DFT results

Task: estimate the r2SCAN meta-GGA result for one impact of a neutral 50 eV Ar atom on unterminated amorphous Al2O3 (normal incidence, impact line 0.79 Å from an O atom 0.6 Å below the top and 0.88 Å from an Al atom 1.2 Å below the top, slab at 0 K) (remark: not checked against measurements; one trajectory, not a mean; a learned potential made the glass).
Answer: reaction energy for initial slab + free projectile → relaxed slab + outgoing species at rest 1.46 eV